Calculated properties

a 3-atom Ti cluster on bare Si(100), with buckled dimers (p(2×2)), lowest form found, unreacted with the surface
functional: PBEsol
remark: the same calculation in r2SCAN+rVV10 missed its lab check; may include a change of the surface itself; an atom lies within the surface; the intact adatom is only metastable; rests on an intact structure that is metastable against reacting with the surface; the flat form isn't level
E$_b$/n relative to isolated adatoms (positive = attractive): -0.24 eV
E_(N−1) + E$_1$ − E$_N$ (adsorbed clusters and isolated adatom): 0.24 eV

magnesium cluster of 2 atoms on Ru(0001) precovered with a complete H layer in fcc threefold hollows, most stable configuration found, no reaction with the surface
functional: r2SCAN+rVV10
remark: this method missed its lab check
E$_b$/n relative to isolated adatoms (positive = attractive): 0.09 eV
E_(N−1) + E$_1$ − E$_N$ (adsorbed clusters and isolated adatom): 0.18 eV
formation energy per atom with respect to bulk metal: 0.09 eV
cluster binding energy per atom with respect to atoms in vacuum (> 0 if bound): 1.72 eV

5-atom cluster of cobalt on an α-cristobalite SiO$_2$(101) slab terminated with 4.9 single silanols nm⁻², most stable configuration found, no reaction with the surface
functional: r2SCAN+rVV10
remark: this method missed its lab check; rests on an intact structure that is metastable against reacting with the surface
E$_b$/n relative to isolated adatoms (positive = attractive): 1.59 eV
cluster binding energy per atom with respect to atoms in vacuum (> 0 if bound): 2.43 eV
binding energy relative to separate adsorbed clusters of 3 and 2 atoms (positive if bound): 3.03 eV

Zn_5/β-Si$_3$N$_4$(0001) (bare surface), most stable configuration found, no reaction with the surface
functional: PBEsol
remark: the same calculation in r2SCAN+rVV10 missed its lab check; the intact adatom is only metastable; the surface is metastable, as it has a lower form
E$_b$/n relative to isolated adatoms (positive = attractive): 0.25 eV
E_(N−1) + E$_1$ − E$_N$ (adsorbed clusters and isolated adatom): 0.27 eV

Fe_6 on F-terminated TiN(111), F filling every site of the next N layer, most stable configuration found, no reaction with the surface
functional: r2SCAN+rVV10
remark: this method missed its lab check; a larger cell may hold a lower, longer shape; rests on an intact structure that is metastable against reacting with the surface; an idealized termination
E$_b$/n relative to isolated adatoms (positive = attractive): 1.99 eV
E_(N−1) + E$_1$ − E$_N$ (adsorbed clusters and isolated adatom): 3.22 eV
formation energy per atom with respect to bulk metal: 2.31 eV
cluster binding energy per atom with respect to atoms in vacuum (> 0 if bound): 2.57 eV
binding energy relative to separate adsorbed clusters of 4 and 2 atoms (positive if bound): 4.83 eV
binding energy relative to separate adsorbed clusters of 3 and 3 atoms (positive if bound): 5.25 eV

cluster of 6 Cu atoms on the bare monoclinic WO$_3$(001) surface, most stable configuration found, no reaction with the surface
functional: rev-vdW-DF2
remark: the same calculation in r2SCAN+rVV10 missed its lab check
E$_b$/n relative to isolated adatoms (positive = attractive): -0.35 eV
E_(N−1) + E$_1$ − E$_N$ (adsorbed clusters and isolated adatom): 0.16 eV
formation energy per atom with respect to bulk metal: 0.81 eV
cluster binding energy per atom with respect to atoms in vacuum (> 0 if bound): 2.79 eV
binding energy relative to separate adsorbed clusters of 4 and 2 atoms (positive if bound): 0.38 eV
binding energy relative to separate adsorbed clusters of 3 and 3 atoms (positive if bound): 0.21 eV

Re_3 cluster supported on a WS$_2$ monolayer, most stable configuration found, no reaction with the surface
functional: r2SCAN+rVV10
remark: this method missed its lab check; the intact adatom is only metastable; rests on an intact structure that is metastable against reacting with the surface
E$_b$/n relative to isolated adatoms (positive = attractive): 2.43 eV
E_(N−1) + E$_1$ − E$_N$ (adsorbed clusters and isolated adatom): 3.95 eV

Zn4/Ti(0001), most stable configuration found, no reaction with the surface
functional: r2SCAN+rVV10
remark: this method missed its lab check; a larger cell may hold a lower, longer shape; the slab's magnetism may be an artefact; a cluster changed between flat and heaped in this method
E$_b$/n relative to isolated adatoms (positive = attractive): 0.16 eV
E_(N−1) + E$_1$ − E$_N$ (adsorbed clusters and isolated adatom): 0.17 eV
formation energy per atom with respect to bulk metal: -0.19 eV
cluster binding energy per atom with respect to atoms in vacuum (> 0 if bound): 1.87 eV
binding energy relative to separate adsorbed clusters of 2 and 2 atoms (positive if bound): 0.28 eV